Calculated properties

Crystal  Symmetry  Case  Method  Minimum Cl-Mo distance [Å]  off-center displacement of Cl from the vacancy at the nearest ideal C site [Å]
orthorhombic Mo<sub>2</sub>C  Pbcn  one Cl atom captured by the C monovacancy, Cl adjacent to 6 Mo  DFT-r2SCAN  2.25  0.13